Computed values

Crystal; Space group; System; Theory; Remark; Result
NH2N* dissociation to NH2* + N* at the (111) surface of platinum; -; -; r²SCAN+rVV10//rev-vdW-DF2; not checked against measurements; reaction energy (each species adsorbed separately) -0.73 eV
Co(CO)3(NO)(ads) on (Al,Co)-terminated CoAl(110) with H preadsorbed at 4.4 nm⁻²; -; 0.91 nm² cell; optB88-vdW//rev-vdW-DF2; "the same calculation in rev-vdW-DF2 missed its lab check on clean surfaces; an adsorbed state may be short-lived"; change in adsorption energy from the clean surface (positive if weaker) -0.04 eV
reaction Al(C2H5)3* → Al(C2H5)2* + C2H5* on Al-terminated Al3Ta(110) precovered with 5.0 C2H5 per nm²; -; 1.4 nm² cell; optB88-vdW//rev-vdW-DF2; "the same calculation in rev-vdW-DF2 missed its lab check on clean surfaces' barriers; the layer rearranges into a higher form than its reference, and a lower one may exist; no saddle, and the path may rise further"; energy of the proposed path's top relative to the gas-phase reactant 1.34 eV
SiF adsorbed on the Cl-precovered (4.8 nm⁻²), Si-terminated (112) surface of tetragonal WSi2; -; 1.24 nm² cell; rev-vdW-DF2; -; "net Bader charge on the adsorbate -0.12 e; work function change on adsorption 0.03 eV; highest harmonic wavenumber of the adsorbate 838 cm-1"
wurtzite AlN; P63mc; Ca on Al's site next to interstitial H, net spin 0 μB at charge 0 and 1 μB at charge -1, in a metastable form at charge -1; r²SCAN; one charge is never the lowest (negative U); "mass-weighted displacement ΔQ between the charge states (0/-1) 1.67 amu^½ Å; largest displacement of an atom between the charge states (0/-1) 0.65 Å"
tetragonal barium titanate; -; vanadium replacing Ti; DD-RSH-CAM; "the perfect host is probably unstable at 0 K; a charge may not be stable; less sure for a partly filled d or f shell; this method missed its lab check"; "transition level above valence band (+1/0) 1.95 eV; transition level below conduction band (+1/0) 2.37 eV; transition level above valence band (0/-1) 2.36 eV; transition level below conduction band (0/-1) 1.96 eV; transition level above valence band (-1/-3) 3.20 eV; transition level below conduction band (-1/-3) 1.11 eV"
atomic Co incorporated interstitially in silicon-rich a-SiN:H ([H] = 13 at.%); -; charge +1, mean over cells' lowest sites; r²SCAN; "this method missed its lab check; the glass is a bond-switching model"; distance from Co to its nearest atom 1.67 Å
reaction Ir(Me-amd)(CO)2* → Ir(CO)2* + Me-amd* on Ir(111) precovered with 11.2 Al per nm²; -; 1.61 nm² cell, Me-amd: N,N'-dimethylacetamidinate; harmonic transition-state theory on rev-vdW-DF2; "this method missed its lab check on clean surfaces' barriers; the surface itself rearranges; an adsorbed state may be short-lived; the search may have missed a lower arrangement of the layer; may be too fast, as any rise to the separated fragments isn't counted"; "log10 of the forward rate constant in s⁻¹ (200 °C) 12.0; log10 of the forward rate constant in s⁻¹ (300 °C) 12.3; log10 of the forward rate constant in s⁻¹ (400 °C) 12.4"
ligand-release step Mo((CH3)3CN)2(N(CH3)2)2_ads → Mo((CH3)3CN)(N(CH3)2)2_ads + (CH3)3CN_ads on Si-precovered Mo(110) (11.4 Si per nm²); -; 1.75 nm² cell; RPBE//rev-vdW-DF2; the surface itself rearranges; "energy of the transition state relative to the gas-phase reactant 1.95 eV; energy of the transition state less that on the clean surface, both relative to the gas 2.17 eV"
carbon; Fd-3m; Zn at a substitutional site, charge -1, spin 1/2, about C3v symmetry, nucleus: Zn with 4 C at 1.78 to 1.85 Å, part of the defect, 1.85 Å from the atom with the most spin; DD-PBE0 on HSE06 geometries; -; "quadrupole coupling eQVzz/h of ⁶⁷Zn 86.1 MHz; net spin on the atom (in its Voronoi cell) 0.137 electrons"
amorphous Ga2O3; -; "O atom (bonded to 3 Ga; 3.40 Å from the defect) at an O vacancy (charge +2; the missing O was bonded to 3 Ga; nearest metals Ga at 1.7 Å, Ga at 2.1 Å, Ga at 2.8 Å, Ga at 3.1 Å and Ga at 3.6 Å)"; r²SCAN; "such values missed their lab check; a learned potential made the glass; includes a lasting rearrangement of the glass"; "quadrupole coupling C_Q of ¹⁷O 5.39 MHz; field-gradient asymmetry η 0.30"
the reaction Ru(CO)2* → Ru(CO)* + CO* on Ru/Si-terminated CsCl-type RuSi(110) precovered with 8.2 SiCl per nm²; -; 0.97 nm² cell; r²SCAN+rVV10//rev-vdW-DF2; "the same calculation in rev-vdW-DF2 missed its lab check on clean surfaces' barriers; the surface itself rearranges; the layer rearranges into a higher form than its reference, and a lower one may exist; the layer has a lower arrangement that the search missed; the barrier may be too high, as the path starts above the reactants' lowest state; the search may have missed a lower arrangement of the layer; the layer is metastable; no saddle was found on the path"; energy of the proposed path's top above the adsorbed reactant 0.54 eV
gallium phosphide; -; Ru replacing Ga, charge -1, spin 1, about C3v symmetry, nucleus: P with 1 Ru at 2.27 Å and 3 Ga at 2.36 to 2.37 Å, 2.27 Å from the atom with the most spin; PBEsol on HSE06 geometries; the ground state is unsure; net spin on the atom (in its Voronoi cell) 0.044 electrons
tantalum; Im-3m; P at a vacancy trap site, P next to 14 Ta; RPBE on rescaled r²SCAN geometries; not checked against measurements; "binding energy of interstitial P to the vacancy (positive if they attract, without zero-point energy) 3.53 eV; binding energy of interstitial P to the vacancy (positive if they attract, with zero-point energy from r2SCAN) 3.59 eV"
zinc-blende GaAs; F-43m; Si on As's site next to a vacancy of As, charge +1, spin 1/2, about Cs symmetry, nucleus: As with 4 Ga at 2.45 to 2.48 Å, 2.45 Å from the atom with the most spin; HSE; "this charge is never the stable one; the isotropic part lacks core polarization; in a test radical the isotropic part was over 25% off the all-electron value"; "principal ⁷⁵As hyperfine value (smallest in size) 20.3 MHz; principal ⁷⁵As hyperfine value (middle in size) 23.9 MHz; principal ⁷⁵As hyperfine value (largest in size) 59.7 MHz"
wurtzite GaN; P63mc; Fe on Ga's site next to P on N's site, charge 0, spin 5/2, about C3v symmetry, nucleus: Ga with 3 N at 1.93 to 1.94 Å and 1 P at 2.22 Å, 3.69 Å from the atom with the most spin, mean of 3 alike; PBEsol on HSE06 geometries; -; "quadrupole coupling eQVzz/h of ⁶⁹Ga 3.25 MHz; net spin on the atom (in its Voronoi cell) 0.030 electrons"